First-principles data

crystal & symmetry & case & method & result \\
\hline
RuBi$_2$O$_6$ & C2/m, no. 12 & S$_{\mathrm{Bi}}$ (8-fold site), 1 of 8 replaced & r²SCAN & N(E) within ~0.4 eV of E$_F$ 0.376 states/eV per atom \\
Pd$_5$HgAs & P4/mmm, no. 123 & Cu$_{\mathrm{Pd}}$ (12-fold site), 1 of 20 replaced & v2-sregTM & N(E) within ~0.4 eV of E$_F$ 0.370 states/eV per atom \\
Ag$_9$AuSn$_4$ & P1, no. 1 & middle dopant pair & r2SCAN+SOC & N(E) within ~0.4 eV of E$_F$ 0.297 states/eV per atom \\
SnSi3 & C2/m & neutral Sn vacancy, 32-atom cell & r²SCAN & N(E) within ~0.4 eV of E$_F$ 0.161 states/eV per atom \\
Nb$_2$CN & P3m1, no. 156 & W$_{\mathrm{Nb}}$ (site 3 of 4), 6.25% W doping & r2SCAN-L & N(E) within ~0.4 eV of E$_F$ 0.400 states/eV per atom \\
TiV$_2$Ir & P4$_2$/mmc, no. 131 & neutral Vac$_{\mathrm{Ti}}$, supercell of 32 atoms & N12 & N(E) within ~0.4 eV of E$_F$ 0.960 states/eV per atom \\
SrCa$_7$ & Fm$\bar{3}$m, no. 225 & Ba$_{\mathrm{Sr}}$, 1 of 4 replaced & r2SCAN+SOC & N(E) within ~0.4 eV of E$_F$ 1.123 states/eV per atom \\
TiPt12In3 & P4/mmm & - & r²SCAN & N(E) within ~0.4 eV of E$_F$ 0.565 states/eV per atom \\
CaCuIn$_4$ & P2$_1$/m, no. 11 & - & HSE06 & N(E) within ~0.4 eV of E$_F$ 0.254 states/eV per atom \\
Rh3CuGa4 & C2/m & Mn substituting for Rh (12-fold site), 1 in 12 & HSE12s & N(E) within ~0.4 eV of E$_F$ 0.246 states/eV per atom; spin polarization around the Fermi energy -0.16 %; M$_{tot}$ per cell 3.852 Bohr magnetons; largest local magnetic moment (spin contribution) 4.302 Bohr magnetons \\
InAl5N3P3 & P3m1 & Sb substituting for P (next to 3 Al and 1 In), 1 in 12 & r2SCAN-L & N(E) within ~0.4 eV of E$_F$ 0.103 states/eV per atom \\
PdTa$_2$Te$_6$ & C2/m, no. 12 & - & HSE06 & N(E) within ~0.4 eV of E$_F$ 0.182 states/eV per atom \\
Zn$_2$Cr$_3$O$_8$ & C2/m, no. 12 & Ga$_{\mathrm{Zn}}$, 1 of 4 replaced & PBEsol & N(E) within ~0.4 eV of E$_F$ 0.467 states/eV per atom; spin polarization around the Fermi energy 99.99 %; M$_{tot}$ per cell 13 Bohr magnetons; largest local magnetic moment (spin contribution) 1.935 Bohr magnetons \\
L11 PtCu & R-3m & Cd substituting for Pt, 12.5% Cd & HSE06 & N(E) within ~0.4 eV of E$_F$ 0.337 states/eV per atom \\
hexagonal ZrO & - & - & HSE06 & N(E) within ~0.4 eV of E$_F$ 0.023 states/eV per atom \\
Ag$_8$Sn & I4/mmm, no. 139 & - & HSE06 & N(E) within ~0.4 eV of E$_F$ 0.236 states/eV per atom \\